DFT results

Na2PtC6N6 (P-31m) was studied in r2SCAN-L, where its calculated E_g equals 5.46 eV.
Within r2SCAN+D3(BJ), a substitutional chlorine impurity at the sulfur site (site 1 of 2) in ordered InTe0.125S0.25Se0.625 (P3m1) (1 in 6) is found to have a calculated largest gap near E_F of 0.404 eV and a calculated HOMO-LUMO gap of 0.000 eV.
Within TASK, neutral antisite tantalum on the magnesium sublattice in Mg2Ta2Ir3 (R-3m) (28-atom cell) is found to have a density of states within about 0.4 eV of the Fermi energy of 0.284 states/eV per atom.
RhPt5Pd4 (P4/mmm) was studied in r2SCAN+SOC, where its density of states within about 0.2 eV of the Fermi energy equals 1.554 states/eV per atom.